DFT results

According to GGA-PBE, GaSc$_{3}$Ge (Pm-3m, cubic) has a formation energy of -0.2 eV atom⁻¹.

According to SCAN, δ-Ni2Al3 (P-3m1) has a formation energy of -0.7 eV atom⁻¹. Measurements on it find a formation enthalpy of -67.5 kcal/mol (298 K).

At the r2SCAN meta-GGA level, GeS$_{2}$O$_{6}$ (P2$_{1}$/c, monoclinic) shows a formation energy of -1.4 eV atom⁻¹.

At the r2SCAN meta-GGA level, Ca2AgInO4 (P4/mmm) (remark: doubtful: it includes the strain energy of another functional's geometry) shows a formation energy of -1.9 eV atom⁻¹.

According to PET-OMat-S+D3(BJ) (machine-learned potential), ordered GaSe$_{0.5}$S$_{0.5}$ (P3m1, trigonal) (ordered, space group P3m1, 17% unlike pairs) has a formation energy of -0.6 eV atom⁻¹.

At the r2SCAN meta-GGA level, TaVN2 (Pmm2) shows a formation energy of -1.3 eV atom⁻¹.

According to MACE-MPA-0 (machine-learned potential), Bi$_{2}$Pb$_{4}$O$_{9}$ (P-3m1, trigonal) has a formation energy of -1.1 eV atom⁻¹.

At the WC level, Zn$_{4}$Hg$_{4}$S$_{5}$Se$_{3}$ (Cm, monoclinic) shows a formation energy of -0.6 eV atom⁻¹.

At the MACE-MPA-0 (machine-learned potential) level, ordered Si$_{0.125}$Ge$_{0.875}$ (I-42m, tetragonal) shows a formation energy of 0.0 eV atom⁻¹.

According to DFT-LDA, NiSe (P6$_{3}$mc, hexagonal) (remark: doubtful: it includes the strain energy of another functional's geometry) has a formation energy of -0.2 eV atom⁻¹. Experiment gives NiSe (phase not stated) a formation enthalpy of -14.1 kcal/mol (298 K).

According to rVV10, Al$_{2}$InAs$_{3}$ (P3m1, trigonal) has a formation energy of 0.1 eV atom⁻¹.

According to GGA-PBEsol, KNa2PS4 (I-42m) has a formation energy of -0.9 eV atom⁻¹.